First-principles data

Sb(Sn) in tetragonal In₂SnS (I4̄2d) (1/8 substitution) was studied in r²SCAN, where its energy of substitution equals 0.08 eV. Within r2SCAN+rVV10, Fe(Pt) in cubic PtAg₃ (Pm3̄m) (1/8 substitution) is found to have a total spin magnetic moment of the cell of 3.245 μ_B and a maximum site-projected spin moment of 3.284 μ_B. Within r²SCAN, monoclinic CaMg₁₁Pd (C2/m) is found to have an a-axis length of 5.747 Å, a lattice constant b of 14.40 Å, a c-axis lattice parameter of 7.650 Å and a conventional unit-cell parameter β of 110.8 deg. A (110) film of CaSc4Pd5 (about 9 Å thick (on the ordered crystal's own axes), with La for the outermost Ca) was studied in optB88-vdW, where its workfunction equals 3.45 eV. The (001) surface of Mg2GaAl2 (P2/m) (6.9 Å film) was studied in MS-B86bl, where its surface energy equals 0.85 J m-2. The (112̄0) face of rhombohedral ordered Mg₀.₂₅Zn₀.₇₅Rh (R3̄m) (8.5 Å thick) was studied in N12, where its workfunction equals 4.32 eV. The (100) surface of FeIr2Rh (I-4m2) (3.8 Å film) was studied in optB88-vdW, where its density of states N(E) averaged over approximately EF ± 0.2 eV equals 1.167 states/eV per atom, its spin polarisation of the electronic states near the Fermi level equals -4.51 % and its maximum site-projected spin moment equals 3.141 μ_B. Within MACE-MPA-0 (machine-learned potential), orthorhombic ordered InP₀.₅Sb₀.₅ (Amm2) (remark: doubtful) is found to have a formation energy per atom of 0.03 eV per atom. Sc4Ru3Si (P4/mmm) was studied in SevenNet-l3i5 (machine-learned potential), where its second-order elastic constant C44 equals 29.85 GPa, its νH equals 0.387, its aggregate compressional wave velocity VP equals 5.228 km/s, its aggregate shear-wave velocity VS equals 2.245 km/s and its Debye temperature from elastic constants equals 295.0 K. A neutral Zn interstitial in Hf5ZnSb3 (P63/mcm) (36-atom cell) was studied in r²SCAN, where its density of states N(E) averaged over approximately EF ± 0.4 eV equals 0.421 states/eV per atom. Within vdW-DF3-opt1, tetragonal TaMo (P4/nmm) is found to have a density of states N(E) averaged over approximately EF ± 0.2 eV of 0.658 states/eV per atom. In(Ga) in orthorhombic Y₅Ru₂Ga (Fmmm) (1/4 substitution) was studied in r²SCAN, where its density of states N(E) averaged over approximately EF ± 0.4 eV equals 0.717 states/eV per atom. Within MACE-MPA-0 (machine-learned potential), the (110) face of tetragonal CdZn₂O₃ (I4/mmm) (6.7 Å thick) is found to have a surface energy of 0.42 J m-2. Within PBEsol, a neutral Se vacancy (site 4 of 4) in a sheet of WV3Se8 (36-atom cell) is found to have a thickness d from the bottommost to the topmost atom of 3.341 Å, an average nearest-neighbor outward relaxation at the defect site of 0.321 Å and a max. displacement of host atoms of 0.867 Å. Within GAM, the (100) surface of BaNiGa3 (I4mm) (11.0 Å film) is found to have a workfunction of 3.22 eV. Au(Cu)⁰ in cubic RhAuCuZn (F4̄3m) (32 atoms per supercell, pure elements as reference) was studied in PBEsol, where its ΔEf equals 0.64 eV. Ru2CoNiGe4 (Cm) was studied in PBEsol, where its Debye temperature from elastic constants equals 387.8 K. Within LDA, orthorhombic Pt₃Ni₇ (Pmm2) is found to have a density of states N(E) averaged over approximately EF ± 0.2 eV of 1.704 states/eV per atom, a spin polarisation of the electronic states near the Fermi level of -60.14 % and a maximum site-projected spin moment of 0.668 μ_B. Within r²SCAN, rhombohedral ordered In₀.₅Ga₀.₅P (R3̄m) is found to have an a-axis length of 3.997 Å and a c-axis lattice parameter of 40.11 Å. The (010) face of monoclinic KZrSe₂F (P2₁/m) (7.7 Å thick) was studied in LDA, where its ionization potential equals 5.53 eV. Within vdW-DF2, S(Sn)⁰ (next to 5 As and 1 S) in orthorhombic Sn₄As₃S (Cmmm) (32 atoms per supercell, pure elements as reference) (remark: doubtful: it includes the strain energy of another functional's geometry) is found to have a ΔEf of 0.10 eV. Within HSE06, the (112̄0) face of rhombohedral ordered SnS₀.₂Te₀.₈ (R3̄m) (6.6 Å thick) (remark: doubtful: it includes the strain energy of another functional's geometry) is found to have a surface energy of 0.30 J m-2. V(Ir)⁰ (site 3 of 3) in rhombohedral Sc₂Ir₃Sn₂ (R3m) (28 atoms per supercell, pure elements as reference) was studied in LDA (remark: doubtful: it includes the strain energy of another functional's geometry), where its ΔEf equals 1.22 eV. orthorhombic CrMo₃C₂ (Fmm2) was studied in PBEsol, where its V/N equals 10.9 A^3/atom. V(C)⁰ (next to 2 Si and 2 Ti) in orthorhombic TiSi₄C₅ (Imm2) (50-atom supercell) was studied in HSE06, where its calculated largest gap near EF equals 1.219 eV and its calculated ε(lowest unoccupied) − ε(highest occupied) equals 1.219 eV. Lu(Sc) in hexagonal Sc₂Mn₃Fe (P6₃/mmc) (1/12 substitution) was studied in r²SCAN (remark: doubtful), where its density of states N(E) averaged over approximately EF ± 0.4 eV equals 0.859 states/eV per atom, its spin polarisation of the electronic states near the Fermi level equals 1.34 %, its total spin magnetic moment of the cell equals 13.89 μ_B and its maximum site-projected spin moment equals 2.571 μ_B. Within r²SCAN, the (110) face of tetragonal Y₂CoAl (P4/mmm) (4.8 Å thick) (remark: doubtful) is found to have a spin polarisation of the electronic states near the Fermi level of -65.36 %. Within SCAN+rVV10, SrPdAg4 (F-43m) is found to have a density of states N(E) averaged over approximately EF ± 0.4 eV of 0.283 states/eV per atom. Within r²SCAN, Ti2NbPd8 (C2/m) is found to have a minimum interatomic distance of 2.596 Å. Mg(Al) in tetragonal Al (aluminium) (I4/mmm) (1/36 substitution) was studied in PBEsol, where its energy of substitution equals 0.10 eV. Cr(Ir) in rutile iridium dioxide (1/8 substitution) was studied in TPSS, where its density of states N(E) averaged over approximately EF ± 0.4 eV equals 0.451 states/eV per atom, its spin polarisation of the electronic states near the Fermi level equals 6.59 %, its total spin magnetic moment of the cell equals 1.351 μ_B and its maximum site-projected spin moment equals 2.341 μ_B. Cd(Ga) in tetragonal NbPt₉Ga₂ (P4/mmm) (1/4 substitution) was studied in r²SCAN, where its a-axis length equals 3.959 Å, its c-axis lattice parameter equals 11.78 Å, its mean dopant-site bond length (CN = 12) equals 2.825 Å and its relative change in mean atomic volume equals 1.124 %.